When PtAu$_{2}$In (No. 123) is calculated with DFT-PBEsol (remark: without LO-TO splitting), the highest zone-center phonon frequency is 159 cm⁻¹. When Cd$_{3}$InAlS$_{6}$ (No. 160) is calculated with DFT (LDA), the volume is 22.5 Å³ per atom. When AlScIn2N4 (Cmmm) is calculated with evGW@r2SCAN, the theoretical band gap is 2.14 eV. When SrCdSi (P63/mmc) (on the lattice of SrZnSi) is calculated with DFT-r2SCAN, the lowest optical phonon at the zone centre (negative if imaginary) is 78.81 cm⁻¹. When LaMgZn$_{2}$Al$_{2}$ (No. 164) is calculated with DFT-HSE06, the density of states within about 0.2 eV of the Fermi level is 0.390 states/eV per atom. We ran OFR2 on HfNb$_{2}$N (No. 129) ((001) plane strained biaxially by +2%) and found that its energy relative to the unstrained cell is 10.26 meV/atom and its mean in-plane stress, positive in tension is 5.597 GPa. We ran GW (G0W0@PBEsol) on GaAl$_{2}$As$_{3}$ (No. 156) (+2.4% (11$\bar{2}$0) biaxial strain, out-of-plane dimension fixed) and found that its theoretical band gap is 1.43 eV. When Y6InSnC2 (Fm-3m) (on the lattice of Y6SnGeC2) is calculated with DFT-HSE06, the lowest optical phonon at the zone centre (negative if imaginary) is 64.19 cm⁻¹. We ran HSE03 on CuAuF$_{4}$ (No. 12) and found that its theoretical band gap is 2.25 eV. We ran DFT-r2SCAN on SrSn$_{4}$Se$_{5}$ (No. 71) (-3% uniaxial strain parallel to [010]) (remark: without LO-TO splitting) and found that its highest zone-center phonon frequency is 214 cm⁻¹. We ran DFT-PBEsol on TaNbRh$_{4}$Al$_{6}$ (No. 139) and found that its lowest optical phonon at the zone centre (negative if imaginary) is 108.1 cm⁻¹. When Nb$_{3}$Cu (No. 223) is calculated with DFT-r2SCAN, the density of states within about 0.2 eV of the Fermi level is 1.330 states/eV per atom.